DFT results

* gas-phase oxidative addition MoCp(CO)(NO) + CH3CH2I → Mo(C2H5)CpI(CO)(NO): transition-state theory with Eckart tunneling on ωB97M-V//ωB97X-D3(BJ) (ωB97X-V for some structures) (remark: this method missed its lab check on rates; may be far slower at low pressure; backside and radical paths weren't searched) log10 of the ratio of reaction rate to collision rate at 100 °C in the high-pressure limit -8.2, log10 of the ratio of reaction rate to collision rate at 200 °C in the high-pressure limit -7.8, log10 of the ratio of reaction rate to collision rate at 300 °C in the high-pressure limit -7.5, log10 of the ratio of reaction rate to collision rate at 400 °C in the high-pressure limit -7.3
* MgF2(110), reaction Mg(NH3)2* + 2 F* → Mg vacancy + MgF2(NH3)2(g) at a top Mg atom (originally bonded to 5 F), 1.58 nm² cell: rev-vdW-DF2//r2SCAN+rVV10 (remark: not checked against measurements; a state may be metastable) desorption energy of the volatile etch product 4.70 eV
* H-transfer step from adsorbed RuO$_3$(OH) to the Ru(10-15) surface, RuO$_3$(OH)* → RuO$_4$* + H*: rev-vdW-DF2 d$_{TS}$(O-H), breaking bond 1.38 Å, magnitude of the TS imaginary frequency with the slab atoms held fixed 1348 cm^-1, transition-state net Bader charge of the adsorbate -2.10 e, zero-point energy contribution to the forward activation barrier -0.20 eV
* zirconium trialuminide (Al$_3$Zr) in Pm-3m, missing Al atom (VAl): RPBE + dilute-defect thermodynamics (remark: the same calculation in r2SCAN missed its lab check on diffusion in compounds) apparent defect formation energy at 300 °C, stoichiometric composition 0.54 eV, Arrhenius formation energy at 300 °C in Al-rich material (0.2 at.% excess Al) 0.74 eV, Arrhenius formation energy at 300 °C in Zr-rich material (0.2 at.% excess Zr) 0.35 eV
* InGaZnO$_4$ in the amorphous phase, O atom (bonded to 1 In, 1 Ga and 1 Zn; 3.12 Å from the defect) at an O vacancy holding one H (charge +1; as H on metal; the missing O was bonded to 3 In and 1 Zn; nearest metals Zn at 2.1 Å, In at 2.1 Å, In at 2.6 Å, In at 2.8 Å and Ga at 3.0 Å): LAK on r2SCAN geometries (remark: such values missed their lab check; a learned potential made the glass; the structure isn't a minimum in HSE06) ¹⁷O C_Q 4.60 MHz
* V_O defect in the interface region of SiO$_2$ on Si(110), z = 2.6 Å into a-SiO$_2$ (z = 0 at interface 2), bonding neighbors: 2 Si: hybrid DFT (HSE06) (remark: one site in one model) spin-only total magnetic moment of the supercell, charge state +2 0.00 μ_B, shortest distance between Si atoms on opposite sides of the vacancy, charge state +2 5.00 Å
* interstitial H near the interface of Al2O3 on GaN(0001), 4.6 Å into the amorphous Al2O3 from interface 2, the N face, (000-1), of GaN against Al2O3, bonded to 1 O at charge +1, bonded to 1 Al at charge -1: hybrid DFT (HSE06) (remark: one site in one model; its depth differs with its charge; this method missed its lab check) (+1/-1) charge transition level above the VBM of GaN 2.87 eV, thermodynamic transition level (+1/-1), energy below the conduction band edge of GaN 0.34 eV, (+1/-1) charge transition level above the a-Al$_2$O$_3$ VBM 3.83 eV, E$_{CBM}$(a-Al$_2$O$_3$) − ε(+1/-1) 1.61 eV
* gas-phase reaction SnCl$_2$ + CH$_3$OH → Sn(CH$_3$O)Cl + HCl: collision-limit rate theory on CCSD(T)//ωB97X-D3(BJ) (remark: the same calculation in ωB97M-V missed its lab check on rates; no saddle was found, and the real rate may be far lower) log10 of an upper limit on the rate constant (cm³ molecule⁻¹ s⁻¹) at 100 °C in the high-pressure limit -16.3, log10 of an upper limit on the rate constant (cm³ molecule⁻¹ s⁻¹) at 200 °C in the high-pressure limit -15.0, log10 of an upper limit on the rate constant (cm³ molecule⁻¹ s⁻¹) at 300 °C in the high-pressure limit -14.1, log10 of an upper limit on the rate constant (cm³ molecule⁻¹ s⁻¹) at 400 °C in the high-pressure limit -13.5
* gas-phase EI fragmentation pathway Ti(SH)$_3$ + e⁻ → [Ti(SH)$_2$]⁺ + SH + 2e⁻: B2GP-PLYP-D3(BJ)//ωB97X-D3(BJ) (remark: not checked against measurements) minimum energy thermochemically required for the reaction at 0 K 10.87 eV
* gallium(III) nitride (GaN), Si-vacancy pair (SiGa–VGa), charge +1, spin 3/2, about C1 symmetry, nucleus: Ga with 4 N at 1.93 to 1.94 Å, 1.94 Å from the atom with the most spin: PBEsol on HSE06 geometries (remark: a state with opposed spins is lower; the ground state is unsure) ⁶⁹Ga quadrupole coupling constant 7.91 MHz, atomic spin population (Voronoi partitioning) 0.001 electrons
* clean Si(001)-2×1 with rebonded SB steps, reaction Ge2H6(g) → Ge2H5* + H* (dissociative adsorption) at two neighbouring rebonded atoms at a step's foot (bare Si and bare Si), 4.73 nm² cell: transition-state theory on r2SCAN+rVV10 (remark: this method missed its lab check on barriers; other bonds change too; the steps were kept buckled, though a level form with spins is lower in some methods) lg(k/s⁻¹), adsorbed state → TS, at 400 °C 11.3, lg(k/s⁻¹), adsorbed state → TS, at 600 °C 11.5, lg(k/s⁻¹), adsorbed state → TS, at 800 °C 11.7, lg(k/s⁻¹), adsorbed state → TS, at 1000 °C 11.7
* HfO2 in P42/nmc, N on O's site: DD-RSH-CAM (remark: a charge may not be stable; this method missed its lab check) (3+/4+) thermodynamic transition level above the valence band edge 2.65 eV, (3+/4+) thermodynamic transition level below the conduction band edge 4.67 eV, (2+/3+) thermodynamic transition level above the valence band edge 2.74 eV, (2+/3+) thermodynamic transition level below the conduction band edge 4.58 eV, (+/2+) thermodynamic transition level above the valence band edge 2.80 eV, (+/2+) thermodynamic transition level below the conduction band edge 4.52 eV
* gas-phase ion-pair formation e⁻ + Cr(acac)3 → Cr(acac)2⁺ + acac⁻ + e⁻, acac: acetylacetonato: ωB97M-V//ωB97X-D3(BJ) (remark: not checked against measurements) minimum energy thermochemically required for the reaction at 0 K 7.13 eV
* reaction Mo((CH3)3CN)(N(CH3)2)2* → Mo(N(CH3)2)2* + (CH3)3CN* on Mo(321): harmonic transition-state theory on RPBE//rev-vdW-DF2 log10(k$_f$/s⁻¹) at 200 °C 9.9, log10(k$_f$/s⁻¹) at 300 °C 10.4, log10(k$_f$/s⁻¹) at 400 °C 10.7, lg(k$_{rev}$/s⁻¹) at 300 °C, site-normalised, unit coverages -0.6
* Mg2Rh in I4/mmm: r2SCAN + SOC + Boltzmann transport (remark: the same calculation in r2SCAN missed its lab check) EMFP at 295 K, ∥ a (ρλ product / phonon-limited resistivity) 21.7 nm, EMFP at 295 K, ∥ c (ρλ product / phonon-limited resistivity) 21.9 nm, a-axis electron mean free path at 295 K (current-weighted average) 23.0 nm, electron mean free path along [001], weighted by contribution to the current, at 295 K 23.0 nm
* isolated neutral As–Y diatomic system, lowest unrestricted SCF solution located: scalar-relativistic MP2 (remark: less sure, as one determinant describes the pair poorly; unlike r2SCAN's) number of unpaired electrons (n$_α$ − n$_β$) at r = 1.4 Å 0.00
* isolated neutral S–Lu diatomic system, lowest-energy electronic solution found: scalar-relativistic r2SCAN HOMO energy at 0.25 Å -4.18 eV, HOMO energy at 0.3 Å -4.25 eV, HOMO energy at 0.35 Å -5.12 eV, HOMO energy at 0.4 Å -4.31 eV, HOMO energy at 0.45 Å -3.78 eV, HOMO energy at 0.5 Å -4.30 eV
* the reaction TiBr4* + SiH3* → TiBr3* + SiH3Br* on Si-terminated TiSi(210) (axes b < c < a): harmonic transition-state theory on RPBE//rev-vdW-DF2 lg(k$_{rev}$/s⁻¹) at 300 °C, site-normalised, unit coverages 3.5
* pristine TiN(100), C atom (in C5H2F5O2; bonded to 3 F and C) of reacted hexafluoroacetylacetone (enol) (split into C5H2F5O2 (on Ti) and F (on Ti)), surface coverage 0.86 nm⁻²: r2SCAN ΔSCF on r2SCAN+rVV10 geometries (remark: not checked against measurements; other products may be lower) core-level C 1s binding-energy shift (relative to C bonded to 3 F and C in gaseous Hhfac, 1.32, 1.34, 1.35 and 1.54 Å from its heavy neighbours, after adding the adsorbate-free surface's work function) -3.80 eV, initial-state part of the C 1s shift (relative to C bonded to 3 F and C in gaseous Hhfac, 1.32, 1.34, 1.35 and 1.54 Å from its heavy neighbours, after adding the adsorbate-free surface's work function) -1.12 eV, final-state (screening) part of the C 1s shift (relative to C bonded to 3 F and C in gaseous Hhfac, 1.32, 1.34, 1.35 and 1.54 Å from its heavy neighbours, after adding the adsorbate-free surface's work function) -2.68 eV
* Sc+Ta co-substituted Hf$_{0.5}$Zr$_{0.5}$O$_2$ with the tetragonal P42/nmc structure (cation-site fractions: 3.12% Sc, 3.12% Ta), zero external stress, random alloy modelled by one Hf$_{15}$Zr$_{15}$ScTaO$_{64}$ SQS: DFT (PBEsol) (remark: not checked against measurements) min(a$_{pc}$, b$_{pc}$, c$_{pc}$) 5.052 Å, second-longest pseudocubic lattice parameter 5.053 Å, longest pseudocubic lattice constant 5.173 Å
* isolated neutral Y–Zr diatomic system, lowest state found, a positive value means Zr is the positive end of the dipole: scalar-relativistic r2SCAN μ(R = 0.3 Å) -0.41 D, μ(R = 0.35 Å) -0.53 D, μ(R = 0.4 Å) 0.76 D, μ(R = 0.45 Å) 0.00 D, μ(R = 0.5 Å) -0.12 D, μ(R = 0.6 Å) -0.32 D
* amorphous In-Ga-Zn-O (In:Ga:Zn = 1:3:6), O atom (bonded to 2 Ga and 2 Zn; 3.00 Å from the defect) at an O vacancy (charge 0; the missing O was bonded to 1 In, 2 Ga and 1 Zn; nearest metals Ga at 1.6 Å, Ga at 1.7 Å, Zn at 1.8 Å, In at 2.8 Å and Ga at 3.2 Å): HSE06 on r2SCAN geometries (remark: such values missed their lab check; a learned potential made the glass) ¹⁷O C_Q 2.82 MHz
* gas-phase reaction Si(CH3)2(N(CH3)2)2 + cyclo[NHSiH2NHSiH2] → Si(CH3)2(N(CH3)2)(NHSiH2NHSiH2N(CH3)2), second reactant: a molecular model of a silazane ring of two Si; surface modeled: silicon nitride: transition-state theory with Eckart tunneling on PBE0-D3(BJ)//ωB97X-D3(BJ) (remark: not checked against measurements; a structure keeps a stray imaginary mode) log10 of the bimolecular rate constant in cm³/(molecule·s) at 100 °C (high-pressure limit) -23.6, log10 of the bimolecular rate constant in cm³/(molecule·s) at 200 °C (high-pressure limit) -22.2, log10 of the bimolecular rate constant in cm³/(molecule·s) at 300 °C (high-pressure limit) -21.2, log10 of the bimolecular rate constant in cm³/(molecule·s) at 400 °C (high-pressure limit) -20.6
* wurtzite AlN in P63mc, C on N's site next to a vacancy of Al, charge -1, spin 1/2, about Cs symmetry, nucleus: Al with 4 N at 1.86 to 1.89 Å, 1.89 Å from the atom with the most spin: hybrid DFT (HSE06) (remark: this charge is never the stable one; the isotropic part lacks core polarization) isotropic hyperfine parameter a for ²⁷Al -24.6 MHz, ²⁷Al anisotropic hyperfine constant b (A∥ = a + 2b) 1.15 MHz
* niobium phosphide (NbP) in I4$_1$md, freestanding [110]-oriented nanowire, 0.93 nm in diameter,, 20 atoms per unit cell, composition Nb$_{10}$P$_{10}$: PBEsol on rescaled r2SCAN geometries (remark: partly reconstructed from the ideal cut; functionals differ widely on its moments) maximum magnetic moment per atomic site 0.00 μ_B
* gaseous HfCl4(C2H4)⁺, doublet, in loosely held pieces, cation of: tetrachloro(ethylene)hafnium: ωB97X-D3(BJ) (remark: DFT may falsely share the charge between the ion's pieces) smallest Hf–Cl separation 2.283 Å, smallest Hf–C separation 3.930 Å
* aqueous-phase scission of the germanium–silicon bond in Ge(SiH$_3$)$_2$F-SiH$_3$ (a molecular model for SiGe) by HF, 3 added explicit waters, c(etchant) = 1 mol/L, along the associative path: r2SCAN-D4/SMD//B3LYP-D4 (remark: this method missed its lab check; the change with temperature is unreliable; ωB97M-V's barriers for Ge and SiGe are far above those from measured etch rates) log₁₀(k$_{TST}$/s⁻¹) per bond (80 °C, [etchant] = 1 M) -11.0
* cyclo[CCCHCHCH] adsorbed on Ni/Si-terminated NiSi(111): rev-vdW-DF2 shortest adsorbate-to-substrate C–Si bond distance 1.86 Å, r$_{max}$(C–C), adsorbate-internal bonds 1.52 Å, intra-adsorbate C–H bond length 1.09 Å
* aluminum substituting for zinc together with added hydrogen near the amorphous Al$_2$O$_3$/amorphous InGaZn$_4$O$_7$ interface, d$_{int}$ = 2.3 Å (in a-InGaZn$_4$O$_7$, from interface #1): hybrid DFT (HSE06) (remark: one site in one model; not checked against measurements) passivation reaction energy at the midgap Fermi level of amorphous InGaZn$_4$O$_7$, chemical potential set by H$_2$ molecules (negative if exothermic) -1.49 eV
* the gas-phase reaction ZrCp2(OEt)2 → ZrCp2(OEt) + OEt: a collision-limit estimate on CCSD(T)//PBE0-D3(BJ) (remark: not checked against measurements) log10 of the upper limit to the high-pressure-limit rate constant (s⁻¹) at 200 °C -23.3, log10 of the upper limit to the high-pressure-limit rate constant (s⁻¹) at 300 °C -15.6, log10 of the upper limit to the high-pressure-limit rate constant (s⁻¹) at 400 °C -10.1
* amorphous In-Ga-Zn-O (In:Ga:Zn = 3:1:2), O atom (neighbours Ga at 1.94 Å (which has 6 O), Zn at 1.99 Å (5 O), In at 2.05 Å (3 O), Zn at 2.33 Å (5 O); 3.69 Å from the defect) at an O vacancy (charge +1; the missing O was bonded to 1 In, 2 Ga and 1 Zn; nearest metals In at 1.8 Å, Ga at 2.1 Å, Zn at 2.1 Å, Ga at 2.2 Å and In at 3.8 Å): HSE06 on r2SCAN geometries (remark: not checked against measurements; a learned potential made the glass; it may ionize in a larger cell; this form is never the stable one in HSE06) ¹⁷O a$_{iso}$ -29.8 MHz, principal ¹⁷O HFCC (smallest in magnitude) -22.3 MHz, principal ¹⁷O hyperfine coupling constant of intermediate magnitude -22.4 MHz, oxygen-17 principal hyperfine parameter A of largest magnitude -44.7 MHz
* bare AlN(10-10), reaction Si (adatom) + Al (top layer) → Si (top layer) + Al (adatom) (an adatom's exchange into the top layer), 1.23 nm² surface cell: r2SCAN+rVV10 (remark: not checked against measurements) energy change of the reaction 0.05 eV